Simulation summary

- α-cristobalite SiO<sub>2</sub>(101) surface with a coverage of 4.9 F/nm², etch step (*O)2SiF2 + CF2(g) → (*O)SiF2-CF2-*O (CF2 inserting into the Si-O back bond; once the site has reacted with 1 HF), periodic slab with a lateral area of 1.63 nm²: transition-state theory on r²SCAN+rVV10 (remark: this method missed its lab check on barriers) log10 of the rate of crossing the barrier in s⁻¹ (from the gas at 1 Torr, per free site, 25 °C) -4.9, log10 of the rate of crossing the barrier in s⁻¹ (from the gas at 1 Torr, per free site, 250 °C) -2.5, log10 of the rate of crossing the barrier in s⁻¹ (from the gas at 1 Torr, per free site, 600 °C) -1.1, log10 of the rate constant of crossing the barrier in s⁻¹ (from the adsorbed state, 25 °C) 1.9, log10 of the rate constant of crossing the barrier in s⁻¹ (from the adsorbed state, 250 °C) 5.5
- Si(110) with a single hydrogen atom chemisorbed on each first-layer silicon atom, etch step (*Si)(*SiH)2SiH + H2(g) → (*SiH)2SiH2 + *SiH (H2 breaking the Si-Si back bond), periodic slab with a lateral area of 1.25 nm²: transition-state theory on HSE06-D3(BJ)//r²SCAN+rVV10 with a ωB97M-V cluster correction (remark: r2SCAN+rVV10 missed its lab check on barriers) log10 of the rate of crossing the barrier in s⁻¹ (from the gas at 1 Torr, per free site, 25 °C) -44.0, log10 of the rate of crossing the barrier in s⁻¹ (from the gas at 1 Torr, per free site, 250 °C) -23.1, log10 of the rate of crossing the barrier in s⁻¹ (from the gas at 1 Torr, per free site, 600 °C) -12.0